DFT results

[EAM (force field)] rhombohedral Cu2NiCo (R-3m): bulk modulus B0 = 142 GPa
[r²SCAN] monoclinic CaP2N4 (Cc), molybdenum on the phosphorus site (site 2 of 2), sublattice concentration 1/8 (remark: doubtful): calculated largest gap near EF = 1.666 eV
[r2SCAN+rVV10] (110) tetragonal Cr8W surface (I4/mmm), 6.1-Å-thick slab: workfunction = 4.96 eV
[HSE] monoclinic Ge2TeS2 (Cc), neutral tellurium monovacancy, pure-element reservoirs, 30-atom supercell: formation energy E_f = 0.93 eV